Simulation summary

| Crystal | Space group | Theory | Result |
|---|---|---|---|
| Bi1 Br6 Rb1 Sr1 | P$\bar{3}$1c, #163 | r2SCAN+rVV10 | electron effective mass in the ab plane 6.5 mₑ; m$_e$* along c 17 mₑ |
| C$_6$H$_5$NO$_5$S | P$\bar{1}$, #2 | r2SCAN+rVV10 | electron effective mass along a direction 2° from [001] 2.1 mₑ |
| Mg30AlVO32 | P4/mmm | r2SCAN+U | electron effective mass in the ab plane 0.76 mₑ; m$_e$* along c 1.0 mₑ |
| Cd1 Mg1 Te2 | P3m1, #156 | r2SCAN+rVV10 | electron effective mass in the ab plane 0.14 mₑ; m$_e$* along c 0.18 mₑ |
| Cl6 In1 K1 Pd1 | P312, #149 | r2SCAN+rVV10 | electron effective mass in the ab plane 18 mₑ; m$_e$* along c 11 mₑ |
| B1 Br1 Cd1 F4 | C2/m, #12 | r2SCAN+rVV10 | electron effective mass at 10° from the normal to the ab plane 0.48 mₑ; electron m* at 10° relative to the a axis 0.58 mₑ; m$_e$*[010] 0.71 mₑ |
| KSb4O6I | P6/mmm | r2SCAN | electron effective mass in the ab plane 0.55 mₑ; m$_e$* along c 1.3 mₑ |
| Br6 Cu1 I2 Na1 | P$\bar{1}$, #2 | r2SCAN+rVV10 | m$_e$* at 7° from [10$\bar{1}$] 0.70 mₑ; electron effective mass at 8° from the normal to the ac plane 4.5 mₑ; m$_e$* at 18° from [101] 26 mₑ |